{"formula": "MnUO₄", "sg": "Cmmm", "xc": "HSE", "calculated minimum direct band gap [eV]": 2.42, "crystallographic density Dx [g/cm³]": 7.55, "energy above the convex hull of competing phases [meV atom⁻¹]": 22, "expt.": "MnUO4 (Imma): density 7.57 g/cm³ (X-ray density)"}
{"formula": "thortveitite-type In₂Ge₂O₇", "sg": "C2/m", "xc": "HSE", "calculated electronic band gap [eV]": 3.82, "expt.": "band gap 4.43 eV"}
{"formula": "Zr₂Al₃", "sg": "Fdd2", "xc": "r²SCAN", "net spin moment [μB per atom]": 0.00}
{"formula": "InNbO₃", "sg": "R3̄", "xc": "r²SCAN", "net spin moment [μB per atom]": 0.00}